{"formula": "Al(C2H5)3 on Al-terminated θ-CuAl2(001) at an hfac precoverage of 1.1 per nm²", "case": "1.83 nm² cell, hfac: hexafluoroacetylacetonate", "xc": "rev-vdW-DF2", "remark": "the surface itself rearranges", "shortest Al-Al bond length at the adsorbate/surface interface [angstrom]": 2.72, "shortest interfacial C–Al bond, adsorbate C to surface Al [angstrom]": 2.23, "maximum Al-C bond length within the adsorbate [angstrom]": 2.17, "d_max(C-C) within the adsorbate [angstrom]": 1.54}